Computed values

## amorphous phase of InGaZnO4 (270 K/ps quench), O atom (bonded to 1 In and 3 Zn at 1.97 to 2.11 Å), defect-free, quenched sample 6
r2SCAN with semicore states results
remark: such values missed their lab check; a learned potential made the glass
¹⁷O quadrupole coupling constant (C_Q): 1.57 MHz

## beta-Si3N4 (space group P63/m), P on Si's site next to interstitial H, charge -1, spin 1/2, about C1 symmetry, nucleus: N with 2 Si at 1.65 to 1.66 Å, 2.51 Å from the atom with the most spin
DD-PBE0 on HSE06 geometries results
remark: this charge is never the stable one
a_iso(¹⁴N): 29.6 MHz
dipolar hyperfine coupling T of ¹⁴N (A∥ = A_iso + 2T): 4.36 MHz
¹⁴N nuclear quadrupole coupling constant: -1.24 MHz
Voronoi atomic spin population ρ: 0.096 electrons

## pristine Pt(111), one impact of a neutral 6.8 eV Xe atom, incident at 45° from the normal, on a line that passes 1.59 Å from Pt at the top and 1.69 Å from Pt at the top, slab at 0 K, depths below the host's highest atom, negative above it
r2SCAN molecular dynamics results
remark: one trajectory, not a mean
potential energy change ΔV at 113.7 fs along the trajectory: 2.43 eV
potential energy change ΔV at 136.4 fs along the trajectory: 2.01 eV
potential energy change ΔV at 193.3 fs along the trajectory: 1.72 eV
potential energy change ΔV at 246.8 fs along the trajectory: 1.75 eV
potential energy change ΔV at 299.8 fs along the trajectory: 1.48 eV
potential energy change ΔV at 353.2 fs along the trajectory: 0.82 eV

## clean Si0.75Ge0.25(001)-2×1, band of the scissor of SiH2 bonded to Si (mixed with the scissor of SiH2 bonded to two Si; one mode per cell) at the reacting site after the step Si2H6(g) → Si2H5* + H* (at the two atoms of one dimer (bare Si and bare Si)), 2.4 nm² cell
r2SCAN+rVV10 results
remark: not checked against measurements; this method's intensities are noisy on Si and Ge, and weak ones by twofold or more; the product may have lower forms
IR intensity per cell with the field normal to the surface: 1.0 km/mol

## a-InZnO (In:Zn = 1:1), O atom (bonded to 2 In and 2 Zn; 3.38 Å from the defect) at an O vacancy holding one H (charge +1; as H on metal; the missing O was bonded to 1 In and 3 Zn; nearest metals Zn at 1.9 Å, Zn at 2.0 Å, Zn at 2.2 Å, In at 2.4 Å and Zn at 3.0 Å)
r2SCAN results
remark: such values missed their lab check; a learned potential made the glass
¹⁷O quadrupole coupling constant (C_Q): 3.23 MHz
EFG tensor asymmetry: 0.41

## the gas-phase reaction [BCl2I]2 → 2 BCl2I
ωB97M(2)//PBE0-D3(BJ) results
remark: not checked against measurements; the dimer is a loose pair
heat of dissociation at 298 K: 10.4 kJ mol⁻¹

## In-Ga-Zn oxide (amorphous, 1:3:2 metal atomic ratio), O atom (bonded to 3 Ga; 2.89 Å from the defect) at an O vacancy (charge 0; the missing O was bonded to 1 In, 1 Ga and 2 Zn; nearest metals Ga at 1.5 Å, Zn at 1.5 Å, Zn at 2.3 Å, In at 2.7 Å and Ga at 3.4 Å)
r2SCAN results
remark: such values missed their lab check; a learned potential made the glass
¹⁷O quadrupole coupling constant (C_Q): 6.12 MHz
EFG tensor asymmetry: 0.26

## the aqueous cleavage of the Si-Ge bond of Si(OSiH3)3-GeH3 (a cluster model of SiGe under its native oxide) by HF, 3 further explicit waters, etchant at 1 mol/L, associative path
PBE0-D3(BJ)/SMD//B3LYP-D4 results
remark: this method missed its lab check; in ωB97M-V/SMD it lies below a neighboring minimum, so is no barrier from that side
free energy of the H-transfer transition state TS3 relative to the isolated reactants at 25 °C: 37.2 kJ mol⁻¹

## the gas-phase ion-pair formation e⁻ + SnCl2(OiPr) → SnCl(OiPr)⁺ + Cl⁻ + e⁻
B2GP-PLYP-D3(BJ)//ωB97X-D3(BJ) results
remark: not checked against measurements
thermodynamic energy threshold E_thr at 0 K: 7.39 eV

## 2H-AlN, Fe_{i} defect, in the growth that favours it most, with chemical potentials relative to the elements of 0 eV for Fe
r2SCAN with HSE06 band edges results
remark: a lower state may be missing; an unsure finite-size correction; not checked against measurements
defect formation energy of the +3 charge state for E_F at the valence band edge: 0.30 eV

## SiCl3I adsorbed on Si-terminated CoSi2(111)
RPBE//rev-vdW-DF2 results
remark: the same calculation in rev-vdW-DF2 missed its lab check
adsorption energy E_ads (negative = bound): 0.26 eV
energy of formation from HCl(g), SiH4(g), HI(g) and H2(g): -2.36 eV

## an isolated pair of neutral N and Hf atoms, lowest electronic state found, positive if the Hf end is positive
scalar-relativistic r2SCAN results
net electric dipole at a pair distance of 0.2 Å: 1.01 D
net electric dipole at a pair distance of 0.25 Å: 1.15 D
net electric dipole at a pair distance of 0.3 Å: 1.12 D
net electric dipole at a pair distance of 0.35 Å: 0.58 D
net electric dipole at a pair distance of 0.4 Å: -0.16 D
net electric dipole at a pair distance of 0.45 Å: -1.58 D

## gaseous InMeF⁺, singlet, cation of: fluoro(methyl)indium
ωB97X-D3(BJ) results
zero-point energy E_ZP: 1.044 eV
lowest harmonic frequency: 131 cm^-1
highest harmonic frequency: 3208 cm^-1

## a-TiO2 slab with 4.1 surface OH per nm², reaction O-[C6H11]* + Hf(NMe2)4 → O-Hf(NMe2)3* + [C6H11]NMe2 (Hf(NMe2)4 = tetrakis(dimethylamido)hafnium) at a full inhibitor layer of 3-hexyne (bound by hexyne + H* → C6H11*; 2.7 per nm²), 1.46 nm² cell, gas at 10 Pa
transition-state theory on HSE06-D3(BJ)//r2SCAN+rVV10 results
remark: not checked against measurements; one patch of a glass that a learned potential made; with estimated vibrations
log10(k/s⁻¹) from the adsorbed state at 250 °C: -0.9

## reaction SiI* + H* → HI* + Si* on Si-terminated TaSi2(10-12)
harmonic transition-state theory on RPBE//rev-vdW-DF2 results
remark: the saddle is mainly another motion than the bond's breaking
base-10 logarithm of the per-site forward rate constant in s⁻¹ at 200 °C and unit coverages: -3.8
base-10 logarithm of the per-site forward rate constant in s⁻¹ at 300 °C and unit coverages: -0.6
base-10 logarithm of the per-site forward rate constant in s⁻¹ at 400 °C and unit coverages: 1.6
log₁₀(k_−1/s⁻¹), reverse step, per site with θ = 1 for each reacting adsorbate, T = 300 °C: 9.0

## gas-phase dissociative electron attachment e⁻ + Ti(NMe2)3 → Ti(NMe2)2⁻ + NMe2
B2GP-PLYP-D3(BJ)//ωB97X-D3(BJ) results
remark: not checked against measurements; spin-contaminated
thermodynamic energy threshold E_thr at 0 K: 3.49 eV

## perovskite-phase CaTiO3 with La occupying 2 of the Ca sites and Sc occupying 2 of the Ti sites in 8 formula units, one quasi-random cell, stress-free
HSE06 on r2SCAN+rVV10 geometries results
remark: not checked against measurements; the perovskite cell's tilts and polarity may come from its cation order
ΔE vs. 0.75 CaTiO3 (perovskite) + 0.25 LaScO3 (perovskite): 61.7 meV per formula unit

## wet-etch step in which HF in water breaks the Si-O bond of the SiO2 cluster model Si(OH)F2-OSi(OH)3, 3 further explicit waters, etchant at 1 mol/L, an alternative to the lowest path found, associative path
ωB97M-V/SMD//B3LYP-D4 results
remark: this method missed its lab check
Gibbs energy of activation at 25 °C taken as the largest increase from the reactants or any preceding minimum: 37.2 kJ mol⁻¹

## tetragonal Pt2Si (space group #139), Pt on Si's site paired with one Si vacancy
RPBE + transition-state theory with r2SCAN vibrations results
remark: the same calculation in r2SCAN missed its lab check on diffusion in compounds; a lower path may exist
log10 of the defect diffusion coefficient along the c axis in cm²/s at 300 °C: -21.0

## a free-standing (-111) film of 5 cation layers cut from monoclinic (P21/c) HfO2, with 1 × (O replaced by 2 F) on each face per 44 Å² cell
one-shot HSE06 on r2SCAN+rVV10 orbitals and geometries results
remark: this method missed its lab check; the k-mesh can miss a band edge
depth of the bulk valence band maximum below the average of the two surface vacuum levels: 8.14 eV

## Si0.5Ge0.5(100)-(2×1), with one H on each dimer atom, etch step (*Ge)(*GeH)(*Si)SiH + H(g) → (*GeH)(*Si)SiH2 + *Ge• (H• breaking the Si-Ge back bond, from the Si side), at a site with one Si that starts bonded to H at 1.49, Si at 2.36, Ge at 2.40 and Ge at 2.45 Å, whose 2.40 Å bond breaks, 1.22 nm² cell
RPBE//r2SCAN+rVV10 results
remark: not checked against measurements; one random arrangement of the alloy
reaction energy ΔE_r (product relative to isolated reactants): -1.01 eV

## oxidative addition reaction PtCl2(CO) + CH3CH2I → Pt(C2H5)Cl2I(CO) in the gas phase
transition-state theory with Eckart tunneling on CCSD(T)//ωB97X-D3(BJ) results
remark: the same calculation in ωB97M-V missed its lab check on rates; may be far slower at low pressure; the pair may be trapped as a complex; backside and radical paths weren't searched; its basis overbinds saddles with such heavy atoms, so the barrier is probably too low
log10 k at 100 °C (high-pressure limit, k in cm³ molecule⁻¹ s⁻¹): -15.0
log10 k at 200 °C (high-pressure limit, k in cm³ molecule⁻¹ s⁻¹): -15.0
log10 k at 300 °C (high-pressure limit, k in cm³ molecule⁻¹ s⁻¹): -15.0
log10 k at 400 °C (high-pressure limit, k in cm³ molecule⁻¹ s⁻¹): -14.9

## 4H-SiC, Ta_{i} defect, 4H polytype, charge 0, spin 1/2, about C3v symmetry, nucleus: Si with 4 C at 1.86 to 2.00 Å and 1 Ta at 2.47 Å, 2.47 Å from the atom with the most spin, mean of 3 alike
PBEsol on HSE06 geometries results
Voronoi atomic spin population ρ: 0.044 electrons

## gas-phase reaction Rh(EtCp)(cod) + NH3 → Rh(NH2)(cod) + EtCpH, cod: 1,5-cyclooctadiene
PBE0-D3(BJ) results
magnitude of the imaginary vibrational frequency at the first-order saddle point: 328 cm^-1
breaking N-H bond length in the transition state: 1.725 Å
breaking Rh-C bond length in the transition state: 3.349 Å
length of the incipient C-H bond at the first-order saddle point: 1.169 Å
length of the incipient Rh-N bond at the first-order saddle point: 2.036 Å

## 4-layer WS2 with AbA BcB CaC AcA stacking, sites lettered from the bottom, anions in capitals
rev-vdW-DF2 results
remark: not checked against measurements
interlayer spacing between layers 1 and 2 from the bottom (nearest atomic planes): 3.051 Å
interlayer spacing between layers 2 and 3 from the bottom (nearest atomic planes): 3.050 Å
interlayer spacing between layers 3 and 4 from the bottom (nearest atomic planes): 3.056 Å

## MgCp2 adsorbed on bare Mo(110), coverage 0.89 per nm², intact
r2SCAN+rVV10 results
remark: partly dissociated, with a bond stretched by over 18%
distortion energy of the surface on adsorption: 0.73 eV
adsorbate deformation energy: 5.23 eV
E_int between the deformed adsorbate and surface: -8.74 eV
change in nonlocal dispersion energy on adsorption: -1.02 eV

## Rh(acac)3* → Rh(acac)2* + acac* on Si-precovered Rh(111) (10.2 Si/nm²), 1.57 nm² cell, acac: acetylacetonate
r2SCAN+rVV10//rev-vdW-DF2 results
remark: the same calculation in rev-vdW-DF2 missed its lab check on clean surfaces' barriers; the saddle is mainly another motion than the bond's breaking; the slab's lower magnetic state isn't used; the clean surface's value is doubtful
transition-state energy relative to that on the clean surface, both referenced to the gas phase: 0.18 eV

## SiMe3(NHSiMe3) adsorbed on dried amorphous SiO2, with strained, exposed Si and 1.4 free OH per nm², coverage 0.69 per nm², intact
HSE06-D3//r2SCAN+rVV10 results
remark: the same calculation in r2SCAN+rVV10 missed its lab check; one small patch, and a learned potential made the glass; the surface is metastable, as it has a lower form
adsorption energy (negative if bound): -1.86 eV

## a-Ga-Zn-O (Ga:Zn = 1:2) containing an O_i defect, at a site where it rests at charge 0 as a peroxide ion, with O bonded to Zn at 1.97 Å, Ga at 2.21 Å, Zn at 2.24 Å, and O bonded to Zn at 1.93 Å, Zn at 2.00 Å
HSE06 results
remark: a learned potential made the glass; not checked against measurements, and a related check on crystals missed; a single hole may be bound too weakly; one site in one model; includes a lasting rearrangement of the glass
effective correlation energy U: -0.84 eV

## monoclinic ZrO2, N_{i} defect, charge +2, C1 symmetry, local vibrational mode: the 2nd highest of 2, an asymmetric O-N-O stretch
r2SCAN results
remark: its lab check passed, but had no case like this
Δω_harm (¹⁴N → ¹⁵N at the defect N): -19.0 cm^-1

## TiBr4 adsorbed on Si/Ti-terminated C54-TiSi2(131) (axes a < b < c)
rev-vdW-DF2 results
remark: some starts fell apart, so it may be short-lived
change in zero-point energy upon adsorption: 0.01 eV
total net Bader charge summed over the adsorbate atoms: -0.92 e
change in work function due to adsorption of one adsorbate per 1.11 nm²: 0.27 eV
maximum harmonic vibrational wavenumber of the adsorbate: 283 cm^-1

## gaseous RuBr(CO)4, name: bromotetracarbonylruthenium
ωB97M-V//ωB97X-D3(BJ) results
Ru(4d) character of the hole left by vertical ionisation: 43 %
C(2p) character of the hole left by vertical ionisation: 18 %
C(2s) character of the hole left by vertical ionisation: 13 %
Br(4p) character of the hole left by vertical ionisation: 11 %
O(2p) character of the hole left by vertical ionisation: 8 %
fraction of the orbital vacated by vertical ionization not spanned by the occupied free-atom shells: 5 %